Simulation summary

hydroxylated (0001) surface of α-Al2O3 with a bridging OH density of 15.3 nm⁻², surface O atom (bonded to 2 Al, and to Hf of the adsorbate; level with the adsorbate-free surface's top heavy atom; one of 3 alike) beside the adsorbed product of the step O-H* + (O)2HfCl2* → (O)3HfCl* + HCl (earlier: HfCl4 binds at O-H and loses Cl as HCl, then the grafted group loses Cl as HCl to another O-H), coverage 0.73 per nm² by r²SCAN on r²SCAN+rVV10 geometries (remark: the product may have lower forms) => range of the initial-state O 1s shifts over the like atoms (highest less lowest) 0.16 eV